[r2SCAN+SOC] Cu2CdSnSeTe3 (Cm), +3% uniaxial strain along [010]: mean atomic volume = 29 Å3/atom
[r2SCAN+D4] NaCsI₂ (P4/nmm): mean atomic volume = 47 Å3/atom
[rVV10] BiCa₃BrCl₂ (P4/mmm): bulk modulus K = 33 GPa
[HSE06] Li3Te2 (P-3m1): mean atomic volume = 23 Å3/atom
[HSE06] PbAgRbF₆ (P312): effective mass of electrons = 0.89 m_0
[PBEsol] NbCo₂Si₃ (P4̄m2): elastic constant C33 = 313.1 GPa, elastic constant C44 = 78.65 GPa, Voigt-Reuss-Hill Poisson ratio ν_VRH = 0.316, polycrystalline longitudinal sound velocity = 7.108 km/s, aggregate shear-wave velocity V_S = 3.690 km/s, Θ_D (elastic) = 513.5 K
[HSE06] CdSc₂ (P6₃/mmc): lowest zone-centre optic mode frequency (negative when imaginary) = 83.71 cm^-1
[AM05] Au₈NiMnSc₂ (I4/mmm): computed bandgap energy = 0.0 eV